compound & space group & case & theory & calculated widest gap near the Fermi level [eV] & calculated gap between filled and empty levels [eV] \\
\hline
Na6Ca3Ge3Se2Br16 & P1 & close dopant pair & r2SCAN0 & 3.831 & 3.831 \\